Simulation summary

With DFT (r2SCAN), we obtain for the 24 In atoms in amorphous InGaZnO4 (cooled at 270 K/ps) (defect-free, quenched sample 5) (remark: such values missed their lab check, which had only other elements; a learned potential made the glass) an average absolute nuclear quadrupole coupling constant C_Q of ¹¹⁵In across all sites of 214 MHz, an average magnitude of C_Q(¹¹⁵In) for the 14 In atoms bonded to 5 O of 234 MHz and an average magnitude of C_Q(¹¹⁵In) for the 9 In atoms bonded to 6 O of 176 MHz.